First-principles data

aluminum nitride, substitutional nickel on the aluminum site, charge -1, spin 1, about Cs symmetry, nucleus: N with 3 Al at 1.83 to 1.86 Å and 1 Ni at 2.01 Å, 2.01 Å from the atom with the most spin, mean of 2 alike
functional: HSE06
isotropic hyperfine parameter A$_{iso}$ of ¹⁴N: 5.26 MHz
¹⁴N anisotropic hyperfine constant b (A∥ = a + 2b): 1.58 MHz
¹⁴N nuclear quadrupole coupling constant: 0.49 MHz
η: 0.56
local spin population from Voronoi analysis: 0.057 electrons
s-projected spin magnetization within the atom's PAW sphere: 0.004 electrons